Calculated properties

[GGA-PBE] Ni₂Y in I4/mmm, tetragonal: net spin moment = 0.00 Bohr magnetons per atom
[r²SCAN] Ir₂SrB₂ in Fddd, orthorhombic: net spin moment = 0.00 Bohr magnetons per atom
[r²SCAN+rVV10] MoK₂Se₄ in P2₁/m, monoclinic: net spin moment = 0.00 Bohr magnetons per atom
[r²SCAN+rVV10] NbOBr3 in C2: net spin moment = 0.00 Bohr magnetons per atom
[r²SCAN] ThLiH₄ in P4/mmm, tetragonal: net spin moment = 0.00 Bohr magnetons per atom
[r²SCAN] AlBiSr₂O₆ in Fm3̄m, cubic: net spin moment = 0.00 Bohr magnetons per atom
[r²SCAN+D4] NbHfS₆ in Pm, monoclinic: net spin moment = 0.00 Bohr magnetons per atom
[r²SCAN] SnInBaH in P3m1, trigonal: net spin moment = 0.00 Bohr magnetons per atom
[r²SCAN] OsU₂C₂ in I4/mmm, tetragonal: net spin moment = 0.00 Bohr magnetons per atom
[r²SCAN] Rb2NbO3F in Cm: net spin moment = 0.00 Bohr magnetons per atom
[r²SCAN+D4] NO₂BrF₄ in C2/m, monoclinic: net spin moment = 0.00 Bohr magnetons per atom
[rev-vdW-DF2] Te2Se in C2: net spin moment = 0.00 Bohr magnetons per atom